First-principles data

MgLaPd2Zn (I-4m2), neutral Mg vacancy defect (Vac_Mg), 25-atom supercell, referenced to the pure elements; DFT (PBEsol); formation energy E_f: 1.64 eV
Mg2Cd3SSe4 (Cm), neutral interstitial S (S_i), 30-atom supercell, referenced to the pure elements; MACE-MPA-0 (machine-learned potential); formation energy E_f: 0.98 eV